Compound & Symmetry & System & measured & Functional & Remark & Theoretical E_g (direct) [eV] \\
\hline
CsKNaSb & No. 164 & [11-20] axis strained uniaxially by -4.5% & - & DFT (LDA) & - & 0.262 \\
ordered In₀.₄Ga₀.₂Al₀.₄As & No. 119 & - & - & hybrid DFT (HSE06) & - & 1.319 \\
KHF₂ & No. 166 & - & - & DFT (r2SCAN) & - & 7.475 \\
Ca2CN2I2 & C2/m & - & - & hybrid DFT (HSE06) & - & 5.046 \\
lithium niobate-type MgTiO₃ & - & - & MgTiO3 (R-3): band gap 3.7 eV (298 K) & N12 & - & 3.555 \\
ordered In₁.₂₅Ga₀.₂₅Al₀.₅O₃ & No. 1 & +1% equibiaxial strain in (100) & - & hybrid DFT (HSE06) & - & 3.556 \\
BeCd₂ZnS₄ & No. 160 & +2.4% [11-20] uniaxial strain, lateral dimensions fixed & - & hybrid DFT (HSE06) & - & 2.568 \\
In₂PbF₄ & No. 139 & - & - & HSEsol+SOC & - & 2.768 \\
SrZrSe₂ & No. 194 & - & - & MS1 & doubtful: the gap is so narrow that the bands may be crossed or inverted & 0.756 \\
ordered Mg₀.₂₅Cd₀.₂₅Hg₀.₅S & No. 156 & in the unit cell of MgCdHg₂Se₄ & - & hybrid DFT (HSE06) & - & 1.026 \\
ordered Ba₀.₅Sr₀.₅La₂CdO₅ & No. 97 & in the unit cell of BaSrLa₄Zn₂O₁₀ & - & hybrid DFT (HSE06) & - & 4.331 \\
wurtzite BeO & P63mc & at 2 GPa & BeO (P63mc) at ambient pressure: band gap 10.6 eV & DFT (LDA) & - & 7.671 \\
LiAlTe2 & I-42d & - & - & MS-B86bl & - & 2.830 \\
tetragonal zircon BiVO4 & I41/amd & - & - & LMBJ & - & 3.106 \\
ordered Mg₀.₅Cd₀.₂₅Hg₀.₂₅Te & No. 156 & - & - & M11 & - & 5.346 \\
rhombohedral Ca₃SiO₅ & - & -3.6% equibiaxial strain in (10-10) & - & DFT-PBEsol & - & 3.167 \\